First-principles data

NiRu₂ (space group I4/mmm, tetragonal) | MACE-MPA-0 (machine-learned potential) | shear modulus (Hill average) 130.9 GPa | Young's modulus (Hill average) 334.5 GPa | elastic constant C11 448.1 GPa | elastic constant C12 125.1 GPa | elastic constant C13 188.5 GPa | elastic constant C33 360.0 GPa
FePdNi₂ (space group Pmm2, orthorhombic) | EAM (force field) | shear modulus (Hill average) 50.59 GPa | Young's modulus (Hill average) 136.3 GPa | Poisson's ratio (Hill average) 0.347 | longitudinal speed of sound in a polycrystal 4.766 km/s | transverse speed of sound in a polycrystal 2.309 km/s | elastic Debye temperature 335.3 K
YGaN₂ (space group P4/mmm, tetragonal), P = 3 GPa | PET-OMAD-S (machine-learned potential) | shear modulus (Hill average) 120.6 GPa | Young's modulus (Hill average) 295.7 GPa | elastic constant C11 358.3 GPa | elastic constant C12 81.85 GPa | elastic constant C13 97.32 GPa | elastic constant C33 349.1 GPa
CuInW₂O₈ (space group P2, monoclinic) | PET-OMAD-S+D3(BJ) (machine-learned potential) | shear modulus (Hill average) 50.45 GPa | Young's modulus (Hill average) 136.0 GPa | Poisson's ratio (Hill average) 0.348 | longitudinal speed of sound in a polycrystal 5.128 km/s | transverse speed of sound in a polycrystal 2.477 km/s | elastic Debye temperature 368.9 K
In₃PAs₂ (space group P3m1, trigonal) | DFT-LDA (remark: doubtful) | shear modulus (Hill average) 27.88 GPa | Young's modulus (Hill average) 72.89 GPa | elastic constant C11 105.2 GPa | elastic constant C12 46.62 GPa | elastic constant C13 36.62 GPa | elastic constant C33 116.5 GPa
CdZnSe₂ (space group P3m1, trigonal), in the unit cell of CdZnS₂ | Stillinger-Weber (force field) | shear modulus (Hill average) 35.55 GPa | Young's modulus (Hill average) 94.50 GPa | elastic constant C11 123.2 GPa | elastic constant C12 62.34 GPa | elastic constant C13 74.71 GPa | elastic constant C33 177.8 GPa
cubic SrSnO3 (space group Pm-3m) | rigid-ion Morse (force field) | shear modulus (Hill average) 92.96 GPa | Young's modulus (Hill average) 232.4 GPa | elastic constant C11 288.3 GPa | elastic constant C12 88.62 GPa | elastic constant C44 88.62 GPa | Poisson's ratio (Hill average) 0.250
Ba₃ZrSn₂O₉ (space group Cmmm, orthorhombic) | rigid-ion Morse (force field) | shear modulus (Hill average) 95.96 GPa | Young's modulus (Hill average) 240.4 GPa | Poisson's ratio (Hill average) 0.253 | longitudinal speed of sound in a polycrystal 6.504 km/s | transverse speed of sound in a polycrystal 3.742 km/s | elastic Debye temperature 509.8 K